a-InGaZnO₄ at a low density of 4.75 g/cm³, Ga atom (bonded to 4 O; 3.15 Å from the defect) at an O vacancy holding two H (charge +2; as one H on metal and a hydroxyl; the missing O was bonded to 2 In and 1 Zn; nearest metals In at 2.0 Å, Zn at 2.5 Å, Zn at 2.8 Å, Zn at 3.7 Å and Ga at 4.0 Å) by DFT (r2SCAN) (remark: such values missed their lab check; a learned potential made the glass; includes a lasting rearrangement of the glass) → ⁷¹Ga NMR quadrupolar coupling parameter C_Q 18.3 MHz, electric field gradient asymmetry parameter 0.63